DFT results

We ran LDA on r²SCAN+rVV10 geometries on ferroelectric orthorhombic (Pca2_1) Hf0.5Zr0.5O2(111) sandwiched between short-circuited Pt(111) electrodes (6 cation planes thick, ordered alloy, fcc Pt strained to fit the film, abrupt single-domain model, polarization counted from cubic fluorite, with Si in place of all the outermost cations at its top interface, polarized away from the top interface) (remark: the same calculation in HSE06 missed its lab check; an electrode reconstructed; rough, as the potential in the film isn't linear; the film became distorted at an interface) and found that its electron injection barrier at the electrode from which the polarization points away is 3.09 eV, its electron injection barrier at the electrode to which the polarization points is 2.10 eV, its hole barrier height for polarization directed away from the interface is 0.70 eV and its p-type SBH (polarization into the interface) is 1.69 eV.

We ran transition-state theory on PBEsol on a single Ti adatom at an A step (with a square microfacet) of Pt(111) (remark: the same calculation in r2SCAN+rVV10 missed its lab check on barriers) and found that its per-path rate constant for adatom hopping on the terrace at 25 °C is 4e+08 s⁻¹, its per-path rate constant for adatom hopping on the terrace at 100 °C is 2.5e+09 s⁻¹, its per-path rate constant for adatom hopping on the terrace at 250 °C is 2.1e+10 s⁻¹ and its per-path rate constant for adatom hopping on the terrace at 400 °C is 6.8e+10 s⁻¹.

When hydroxylated bixbyite Y2O3(111), with 3.1 bridging OH per nm², after adsorbing 2.1 HCl per nm² (1.94 nm² cell) is calculated with r²SCAN+rVV10 (remark: a rebuilt layer, which a real surface needn't reach), the highest occupied energy level in the top half of the slab with respect to vacuum is -5.46 eV and the CBM of the slab's upper half vs. vacuum is -1.26 eV.

When the clean HfN(100) surface after uptake of 19.6 F atoms/nm² (A = 0.81 nm² per surface cell) is calculated with r²SCAN+rVV10 (remark: a rebuilt layer, which a real surface needn't reach; the slab may be too thin), the number of back bonds broken in the simulation cell is 16.

When an ordered monolayer of the carboxylic acid C12H24O3 (R-COOH → RCOO* + ½ H2, R = 11-hydroxyundecyl) on bare Ir(111) surface (molecules packed at 3.93 per nm², 1 to a cell) is calculated with r²SCAN+rVV10 on rev-vdW-DF2 geometries (remark: this kind of calculation missed its lab check; such changes were mostly too negative), the work function shift relative to the uncoated surface is -3.13 eV.

We ran ωB97X-D3(BJ) on the homogeneous gas-phase protolytic reaction between SiH3N(CH3)2 and HBr producing SiH3Br and HN(CH3)2 and found that its length of the reacting Si–N bond in the first reactant is 1.72 Å, its BO_Mayer(Si–N) of the reacting bond in reactant 1 is 1.11, its Hirshfeld partial charge on the Si atom of the first reactant is 0.34 e, its separation between the H and Br atoms of the second reactant's reacting bond is 1.42 Å and its Mayer's bond order for the reacting hydrogen-bromine bond in the second-listed reactant is 0.99.

When Mn diffusion by exchange with a vacancy in titanium boride (TiB2) [P6/mmm, hexagonal] (substitutional on the Ti site, paired with a Ti vacancy, chemical potentials limited by the elemental phases or spontaneous vacancy formation, competing compounds neglected) is calculated with PBEsol on r²SCAN geometries (remark: the same calculation in r2SCAN missed its lab check; may not be converged with the cell's size; diffusion in real samples may be far faster), the E_a for diffusion, equilibrium c_v, Ti-rich is 10.94 eV and the E_a for diffusion, equilibrium c_v, B-rich is 7.55 eV.

When Ru [P6_3/mmc, hexagonal] (under (11-22)[-1-123] shear, all other stress components relaxed) is calculated with RPBE (remark: the same calculation in r2SCAN missed its lab check; in r2SCAN an instability sets in before the peak), the ideal shear strength τ_max (first peak of true stress vs. strain) is 22.1 GPa.

We ran DD-PBE0 on HSE06 geometries on the Mn-F pair (Mn_Ga–F_i) in wurtzite GaN (charge +2, spin 1/2, about Cs symmetry, nucleus: Ga with 4 N at 1.93 to 1.99 Å, 3.19 Å from the atom with the most spin, mean of 2 alike) (remark: may be spin-contaminated; the sign means little, as η is near 1) and found that its nuclear quadrupole coupling constant (NQCC) of gallium-69 is 12.9 MHz.

We ran DD-PBE0 on HSE06 geometries on P on Ge's site next to Y on Ge's site in alpha-quartz GeO2 [P3121] (charge +1, spin 1/2, about C1 symmetry, nucleus: Ge with 4 O at 1.74 Å, 4.42 Å from the atom with the most spin) (remark: a lower, rearranged state exists; the isotropic part lacks core polarization) and found that its isotropic component of the germanium-73 hyperfine tensor is 0.71 MHz and its ⁷³Ge anisotropic hf coupling A_aniso (A∥ = A_iso + 2A_aniso) is -0.01 MHz.

We ran HSE06 on r²SCAN geometries on an H atom (neighbours Ga at 1.60 Å (which has 4 O), Zn at 2.05 Å (5 O); nearest O at 2.47 and 2.59 Å) at interstitial H (charge -1; as H on metal; nearest metals Ga at 1.6 Å, Zn at 2.0 Å, Ga at 3.1 Å, Zn at 3.1 Å and Zn at 3.2 Å) in a-GaZnO (Ga:Zn = 5:1) (remark: such values missed their lab check, which had only other elements; a learned potential made the glass; usually not the lowest form at this charge; includes a lasting rearrangement of the glass) and found that its ²H QCC (C_Q) is 0.073 MHz and its asymmetry η_Q of the quadrupole coupling tensor is 0.15.

When a Zn atom (neighbours O at 1.90, 1.91 and 1.94 Å; nearest metal Zn at 2.83 Å) in a-GaZnO (Ga:Zn = 1:1) (sample 5, generated by quenching, no defect introduced) is calculated with r²SCAN ΔSCF (remark: not checked against measurements; a learned potential made the glass), the Zn 2p chemical shift in binding energy, referenced to the average of all Zn sites in the defect-free film is 0.71 eV.